With vdW-DF, we obtain for tetragonal Nb₈Ni₂SnSi (space group No. 89) (under biaxial strain of +2.25% in the (110) plane) a DOS near E_F (about ±0.4 eV) of 0.953 states/eV per atom. With vdW-DF, we obtain for Au4Ag2Pd3Sb3 (space group P3m1) (on the lattice of Au4Cu2Pd3Sb3) a DOS near E_F (about ±0.4 eV) of 0.459 states/eV per atom. Calculations on orthorhombic RuCo₂TiSi₈ (space group No. 47) (keeping the RuCo₂NiSi₈ lattice) with LDA yield a DOS near E_F (about ±0.4 eV) of 0.499 states/eV per atom. Calculations on Hf3TiTe8 (space group P2/m) (+1.5% biaxial strain in the (001) plane) with PBE yield a DOS near E_F (about ±0.4 eV) of 0.319 states/eV per atom. Calculations on Mn5Si3-type pentamolybdenum trisilicide (uniaxial [0001] strain of -1%) with PBE yield a DOS near E_F (about ±0.4 eV) of 0.821 states/eV per atom, an E(ε) − E(0) of 1.725 meV/atom and a uniaxial stress σ (positive in tension) of -3.403 GPa. Calculations on rhombohedral Mn₃SnP (space group No. 166) with RPBE yield a DOS near E_F (about ±0.4 eV) of 0.554 states/eV per atom and a largest on-site spin moment of 2.931 μ_B. With PBE, we obtain for hexagonal TiMoN₂ (space group No. 174) a DOS near E_F (about ±0.4 eV) of 0.184 states/eV per atom. With PBEsol, we obtain for Mo7CrN8 (space group P3m1) (+2.4% biaxial strain in the (0001) plane) (remark: doubtful: the average over energy may be far from the value at the Fermi level itself, and can even change the other way) a DOS near E_F (about ±0.4 eV) of 0.425 states/eV per atom. Calculations on monoclinic Co₃NiSi₈ (space group No. 12) (uniaxial [010] strain of +1%) with r2SCAN+rVV10 yield a DOS near E_F (about ±0.4 eV) of 0.264 states/eV per atom. Calculations on monoclinic Mo₂Sn₂S₅Se₃ (space group No. 8) with revTPSS (remark: doubtful: the average over energy may be far from the value at the Fermi level itself, and can even change the other way) yield a DOS near E_F (about ±0.4 eV) of 0.456 states/eV per atom. With AM05, we obtain for trigonal ordered W₀.₁₂₅Mo₀.₈₇₅N (space group No. 156) a DOS near E_F (about ±0.4 eV) of 0.405 states/eV per atom. With optB88-vdW, we obtain for monoclinic SnGeSi (space group No. 8) (under biaxial strain of +0.8% in the (100) plane) a DOS near E_F (about ±0.4 eV) of 0.122 states/eV per atom, an E(ε) − E(0) of 1.099 meV/atom and a mean in-plane stress (negative in compression) of 0.816 GPa. Calculations on trigonal La₃Ti₂AlO₉ (space group No. 164) (+4.5% [0001]/[11-20] shear strain) with PBEsol yield a DOS near E_F (about ±0.4 eV) of 0.322 states/eV per atom, a DOS spin polarization near E_F of 11.02 % and a largest on-site spin moment of 0.312 μ_B. Calculations on monoclinic Al₈O₈TeSe₃ (space group No. 12) (under 7.5 GPa) with PBEsol (remark: doubtful) yield a DOS near E_F (about ±0.4 eV) of 0.037 states/eV per atom. With LDA, we obtain for rhombohedral ordered Si₀.₅Sn₀.₅ (space group No. 160) a DOS near E_F (about ±0.4 eV) of 0.147 states/eV per atom. With PBEsol, we obtain for orthorhombic Ba₂CaNb₃O₉ (space group No. 65) a DOS near E_F (about ±0.4 eV) of 0.237 states/eV per atom.